DFT results

Zn₂Ga₃AlO₈ (R3̄m, #166) by GGA-PBEsol => mean atomic volume 10.2 A^3/atom
LiFeO₂(001) (I4₁/amd, #141), 8.1 Å film by MACE-MPA-0 (machine-learned potential) => surface energy σ 0.78 J m⁻²
wurtzite InSb(112̄0) (P6₃mc, #186), 9.2 Å film by HSE06 => ionization energy 5.14 eV [expt.: InSb (F-43m): ionisation energy = 4.9 eV]
Cd₄TeSe₃ (P4̄3m, #215), neutral Se monovacancy (V_Se), 32-atom cell, from the pure elements by SevenNet-0+D3(BJ) (machine-learned potential) => energy of formation 2.51 eV
PtSnS (P2₁3, #198), S-site As (As_S), 1 in 8 by GGA-PBEsol => a-axis lattice constant 6.126 Å, average bond length at the dopant site (4 nearest neighbors) 2.519 Å, volume change per atom 0.804 %
MgCd₂Hg₂S₂Te₃ (Cm, #8) by LDA => formation energy referenced to the Cm phases of Cd₃Hg₂S₂Te₃ and Mg₃Hg₂S₂Te₃ -24.99 meV atom⁻¹
Hf₂ZrTiSi₄ (Pm, #6), under +4.5% of biaxial strain in the (001) plane (on the ordered crystal's own axes) by WC => electronic density of states near the Fermi level (within about 0.4 eV) 0.337 states/eV per atom
TaSi₃C₄(112̄0) (P3m1, #156), 6.3 Å film by r²SCAN => electron affinity 3.97 eV
RbLaRu₂O₆ (P4/mmm, #123), neutral O monovacancy (V_O) (site 1 of 3), 30-atom cell by r²SCAN => electronic density of states near the Fermi level (within about 0.4 eV) 0.392 states/eV per atom, degree of spin polarisation around EF -42.63 %
MoPt₂(001) (Immm, #71), 12.4 Å film by optB88-vdW => work function φ 5.71 eV
NbWTe₄ (Pmn2₁, #31), atomically thin sheet, 2 layers by LDA => energy of cleavage 0.43 J m⁻²
Si2GeSn (R3m), (11-20) surface, 4.1 Å film, hydrogen-capped by GGA-PBEsol => surface energy γ relative to the bulk crystal and gas-phase H₂ 0.224 J m⁻²
Ti₂CN (R3̄m, #166) by GGA-PBE => electronic density of states near the Fermi level (within about 0.4 eV) 0.333 states/eV per atom
α-NiS(112̄0), 5.1 Å film by GGA-PBEsol => work function φ 5.19 eV
W₄SSe₇ (P3m1, #156), W-site Mo (Mo_W) (site 3 of 4), 1 in 12 by PBE+D3(BJ) => ΔE_sub -0.30 eV
TaNb₂Co₈Ni (Pmm2, #25), Co-site Mn (Mn_Co) (site 4 of 8), 12.5% Mn by GGA-PBE => electronic density of states near the Fermi level (within about 0.4 eV) 1.016 states/eV per atom, degree of spin polarisation around EF -9.63 %, largest single-site spin moment (m_max) 1.598 μ_B